crystal	space group	case	method	volume [Å3/atom]
Lu2S2Te	P-3m1	-	PET-OMat-S (machine-learned potential)	25.3
Mg5STe4	I-4m2	-	PET-OMAD-S (machine-learned potential)	30.8
Ti2RuZn	P4/mmm	+2% uniaxial strain along [001]	PET-OMAD-S (machine-learned potential)	14.7
TiNbW2N4	Amm2	-	HSE06	10.0